Task: estimate the DFT-PBEsol result for Na substituting for K (next to 3 Bi and 6 K) in RbK2Bi (P-6m2) (1 in 12).
Answer: energy of substitution 0.01 eV

Task: estimate the MACE-MPA-0 (machine-learned potential) result for the Zr(Nb) defect in Heusler NbCo2Al (Fm-3m) (on 1 of 8 sublattice sites).
Answer: energy of substitution -0.57 eV

Task: estimate the rev-vdW-DF2 result for the F(N) defect (site 2 of 2) in hexagonal Ta5CN4 (P-6m2) (on 1 of 16 sublattice sites) (remark: doubtful: it includes the strain energy of another functional's geometry).
Answer: energy of substitution 2.53 eV

Task: estimate the r2SCAN+rVV10 result for the N(S) defect in rhombohedral AuGaS2 (R-3m) (on 1 of 14 sublattice sites).
Answer: energy of substitution 2.53 eV

Task: estimate the DFT-r2SCAN result for Pt substituting for Pd (4-fold site) in BaPd2P2 (Cmme) (1 in 12) (remark: doubtful: the cells may differ in a second way, such as a distortion that only some of them made, so their differences needn't come from the stated change).
Answer: energy of substitution -0.27 eV

Task: estimate the MS1 result for the Sn(Si) defect (6-fold site) in monoclinic HfGe2Si3N8 (C2/m) (on 1 of 6 sublattice sites) (remark: doubtful: it includes the strain energy of another functional's geometry).
Answer: energy of substitution 3.03 eV

Q: What does PET-OMat-S+D3(BJ) (machine-learned potential) give for the Cd(Sc) defect in wolframite-type scandium tantalate (on 1 of 4 sublattice sites)?
A: The energy of substitution is 7.99 eV.

Task: estimate the OFR2 result for S substituting for N (site 3 of 4) in Hf6ZrN7 (C2/m) (1 in 21) (remark: doubtful: it includes the strain energy of another functional's geometry).
Answer: energy of substitution 2.82 eV

Task: estimate the DFT-PBEsol result for the In(Ag) defect (site 1 of 3) in orthorhombic ordered BaAg2Ga1.5Al0.5 (C222) (on 1 of 12 sublattice sites).
Answer: energy of substitution -0.51 eV

Task: estimate the optB88-vdW result for the Zn(Si) defect in tetragonal SrAl3Si (I4mm) (on 1 of 5 sublattice sites) (remark: doubtful: it includes the strain energy of another functional's geometry).
Answer: energy of substitution -0.46 eV

Task: estimate the MACE-MPA-0 (machine-learned potential) result for the Zn(Ga) defect in CrCo2Ga Heusler alloy (on 1 of 8 sublattice sites).
Answer: energy of substitution 0.65 eV

Q: What does r2SCAN+rVV10+SOC give for the Te(Mg) defect in cubic magnesium orthosilicate (Fd-3m) (on 1 of 8 sublattice sites) (remark: doubtful: it includes the strain energy of another functional's geometry)?
A: The energy of substitution is 8.84 eV.

Task: estimate the DFT-r2SCAN result for the Se(C) defect (site 3 of 3) in monoclinic silver tricyanomethanide (Cm) (on 1 of 16 sublattice sites) (remark: doubtful: it includes the strain energy of another functional's geometry).
Answer: energy of substitution 2.09 eV

Task: estimate the PET-MAD-S 1.6 (machine-learned potential) result for the Ge(Al) defect (site 2 of 3) in monoclinic ordered In0.2Ga0.2Al0.6N (Cm) (on 1 of 9 sublattice sites).
Answer: energy of substitution 2.48 eV

Task: estimate the BEEF-vdW result for the Sn(Ga) defect in tetragonal Ta2MoGa (P4/mmm) (on 1 of 8 sublattice sites).
Answer: energy of substitution 0.96 eV

Task: estimate the r2SCAN+rVV10 result for the Ga(Si) defect (site 5 of 5) in trigonal HfCo2NiSi5 (P3m1) (on 1 of 20 sublattice sites).
Answer: energy of substitution 0.27 eV

Q: What does SOGGA give for the Al(Zn) defect in tetragonal MgAgZn2 (I4/mmm) (on 1 of 16 sublattice sites) (remark: doubtful: it includes the strain energy of another functional's geometry)?
A: The energy of substitution is 0.19 eV.

Task: estimate the DFT-PBEsol result for Ga substituting for B (9-fold site) in V2MoB4 (Immm) (1 in 20) (remark: doubtful: it relaxed to a cell whose proportions differ from the given one's by over 8%).
Answer: energy of substitution 3.23 eV

Task: estimate the DFT-r2SCAN result for the Re(Co) defect in cubic TaCo2 (Fd-3m) (on 1 of 16 sublattice sites) (remark: doubtful: it includes the strain energy of another functional's geometry).
Answer: energy of substitution -0.01 eV

Task: estimate the mBEEF result for the Nb(Se) defect in monoclinic Li4SeO5 (C2/c) (on 1 of 4 sublattice sites) (remark: doubtful: it includes the strain energy of another functional's geometry).
Answer: energy of substitution -5.42 eV

Q: What does DFT-r2SCAN give for Ta substituting for Hf (14-fold site) in Hf4O (C2/c) (1 in 24)?
A: The energy of substitution is 0.83 eV.

Q: What does MACE-MPA-0 (machine-learned potential) give for the W(In) defect in orthorhombic indium monosulfide (on 1 of 16 sublattice sites) (remark: doubtful: it relaxed to a cell whose proportions differ from the given one's by over 8%)?
A: The energy of substitution is 1.76 eV.

Q: What does DFT-HSE06 give for the Te(P) defect in tetragonal YNiP2 (I-4m2) (on 1 of 18 sublattice sites)?
A: The energy of substitution is 0.96 eV.

Task: estimate the WC result for the Lu(Zr) defect in cubic ScZrF6 (Fm-3m) (on 1 of 4 sublattice sites) (remark: doubtful: it includes the strain energy of another functional's geometry).
Answer: energy of substitution -2.51 eV